{"formula": "Y3Pa4C10", "sg": "I4/mmm", "xc": "r²SCAN", "lattice-mismatch strain for the best symmetry-conserving match to a diamond(001) substrate [%]": 0.2, "minimum coincidence cell area on a diamond(001) substrate for lattice mismatch up to 2% [Å²]": 13, "misfit strain for the best simple symmetry-preserving match to diamond(001) [%]": 0.2, "misfit strain for the best simple match to diamond(001) [%]": 0.2}
{"formula": "Th2Zr2Ir", "sg": "I4/mmm", "xc": "r²SCAN", "lattice-mismatch strain for the best symmetry-conserving match to a diamond(001) substrate [%]": 5.8, "minimum coincidence cell area on a diamond(001) substrate for lattice mismatch up to 2% [Å²]": 57, "misfit strain for the best simple symmetry-preserving match to diamond(001) [%]": 5.8, "misfit strain for the best simple match to diamond(001) [%]": 5.8}
{"formula": "YU2C3", "sg": "I4/mmm", "xc": "r²SCAN", "lattice-mismatch strain for the best symmetry-conserving match to a diamond(001) substrate [%]": 1.4, "minimum coincidence cell area on a diamond(001) substrate for lattice mismatch up to 2% [Å²]": 13, "misfit strain for the best simple symmetry-preserving match to diamond(001) [%]": 1.4, "misfit strain for the best simple match to diamond(001) [%]": 1.4}